Calculated properties

When the tetragonal intermetallic Sr5CaZn4(110) surface [P4/mmm] (8.2 Å thin film) is calculated with r2SCAN+D3(BJ)-ATM, the density of states within about 0.2 eV of the Fermi energy is 0.873 states/eV per atom. We ran GGA-PBEsol on CoSbTe [P21/c] (remark: doubtful: the average over energy may be far from the value at the Fermi level itself, and can even change the other way) and found that its density of states within about 0.4 eV of the Fermi energy is 0.357 states/eV per atom. We ran HSE06 on the (100) face of tetragonal RbLi2F3 (rubidium lithium fluoride) [I4/mmm] (7.7 Å thin film) and found that its conduction band minimum below the vacuum level is 0.8 eV. When CaB2F8 [C2/m] is calculated with SOGGA, the electron band mass is 0.91 m0.